When HfCuGa (P63/mmc, No. 194) is calculated with r2SCAN, the magnetic moment is 0.00 Bohr magnetons per atom. We ran rev-vdW-DF2 on CaH (P4/nmm) and found that its magnetic moment is 0.00 Bohr magnetons per atom. When Ca2Ir2Zn (Immm, No. 71) is calculated with PBEsol, the magnetic moment is 0.00 Bohr magnetons per atom. We ran r2SCAN on K16Na16SiO3(TeO3)15 (P3, No. 143) and found that its magnetic moment is 0.00 Bohr magnetons per atom. We ran r2SCAN on ScRuGa3 (Pm-3m, No. 221) and found that its magnetic moment is 0.00 Bohr magnetons per atom. We ran HSE06 on Sn2O3 (P21/c) and found that its magnetic moment is 0.00 Bohr magnetons per atom. We ran r2SCAN on CoTeO4 (P21/c, No. 14) and found that its magnetic moment is 0.00 Bohr magnetons per atom. We ran r²SCAN+rVV10 on SrCu2GeS4 (P3221, No. 154) and found that its magnetic moment is 0.00 Bohr magnetons per atom.